Computed values

## thermal ALD TiSi2 film on a C54-TiSi2(131) substrate (cell axes ordered a < b < c) with mixed Si/Ti termination, dosed with Ti[N(CH3)2]4, then SiH3CH3, doses: 10 Pa for 2 s then 100 Pa for 10 s, with 5 s purges
a mean-field microkinetic model on r2SCAN+rVV10//rev-vdW-DF2 (worse than guessing on published processes) results
remark: this model missed its lab check; the model has no sink for the precursor's carbon, so any that stays limits growth; saturation is unsure, as dense layers rebuild the surface; no growth of TiSi2, with solid SiC favoured; that may be false, as this functional puts deposition too far uphill; not yet steady
net per-cycle Si growth at 300 °C: 0.016 atoms/nm²
net per-cycle Ti growth at 300 °C: 0.0082 atoms/nm²